DFT results

[MEAM (force field)] TiCo8 [I4/mmm, No. 139] (remark: without LO-TO splitting): top zone-centre optical mode = 291 cm⁻¹
[PBEsol] Ag2CuAl2 [R-3m, No. 166] (remark: without LO-TO splitting): top zone-centre optical mode = 293 cm⁻¹